Computed values

[r²SCAN] Zr2CCl2 in P-3m1: calculated density = 4.63 g/cm3, cohesive energy = 6.06 eV atom⁻¹, total density of states (TDOS) at E_F = 0.279 per eV per atom
[r²SCAN] BaIrIn6 in P4/mmm: calculated density = 8.06 g/cm3, ΔE vs. competing phases = 29 meV atom⁻¹, cohesive energy = 3.35 eV atom⁻¹, total density of states (TDOS) at E_F = 0.35 per eV per atom
[r²SCAN] LiBaF3 in Pm-3m: calculated density = 5.29 g/cm3, ΔE vs. competing phases = -18 meV atom⁻¹, cohesive energy = 5.05 eV atom⁻¹ [measured: density = 5.2 g/cm³]
[r²SCAN] Hf12Ti35Be in Amm2: calculated density = 7.19 g/cm3, ΔE vs. competing phases = 58 meV atom⁻¹, cohesive energy = 5.05 eV atom⁻¹, total density of states (TDOS) at E_F = 0.88 per eV per atom